When the Sn4Pd2La3 (0 1 0) surface (space group C2/m, No. 12) (9.4 Å thick film) is calculated with HSE06, the work function φ is 3.64 eV.
When the (110) surface of Ti3Au5 (space group P4/mmm) (7.2 Å film) is calculated with HSE06, the DOS near EF (about ±0.2 eV) is 0.356 states/eV per atom, the degree of spin polarisation around EF is -1.37 % and the highest spin moment of any atom is 1.348 μ_B.
When P_{S} (4-fold site) in Rh3S8 (space group R-3, No. 148) (site fraction 1/24) is calculated with HSE06 (remark: doubtful: it includes the strain energy of another functional's geometry), the energy of substitution is -1.53 eV.
We ran WC on V_{O}^0 (site 3 of 3) in Hg5CrO6 (space group C2/c, No. 15) (calculated in a cell of 24 atoms) and found that its calculated maximum gap around the Fermi energy is 0.702 eV and its calculated E_gap (HOMO-LUMO) is 0.702 eV.
We ran r2SCAN on Al2Zr8C3N3 (space group P-3m1, No. 164) and found that its length of lattice vector a is 3.299 Å and its c lattice constant is 25.03 Å.
We ran HSE06 on Ga2GeTe (space group I-42d) and found that its atomic volume is 26.8 A^3/atom.
We ran EAM (force field) on the (11-20) surface of Pt3Ag (space group R-3m) (5.5 Å film) and found that its surface energy is 2.10 J m⁻².
We ran r2SCAN on a (111)-oriented film of MnCs2Br6 (approximately 12 Å thick, indexed in the ordered unit cell, with K on the outermost Cs sites) and found that its electron affinity χ is 5.77 eV.
When an isolated sheet of Ga3In3SeTe5 (space group Cm, No. 8) (2L) is calculated with rVV10, the calculated band gap Eg is 0.82 eV.
We ran r2SCAN on Sn substituting for Al in WFe4Al (space group F-43m) (1 in 4) and found that its length of lattice vector a is 6.759 Å, its average bond length at the dopant site (16 nearest neighbors) is 2.869 Å and its relative change in volume per atom is 1.973 %.
When Na_{Sr} (20-fold site) in In2Pd7Sr3 (space group R-3m, No. 166) (site fraction 1/12) is calculated with rMS-RPBEl, the DOS near EF (about ±0.4 eV) is 0.423 states/eV per atom.
When the Ga2HfY2 (1 0 0) surface (space group P4/mbm, No. 127) (10.9 Å thick film) is calculated with r2SCAN, the average nearest-neighbor distance is 2.789 Å, the film thickness t from the outermost nuclear positions is 9.573 Å and the shortest interatomic contact is 2.595 Å.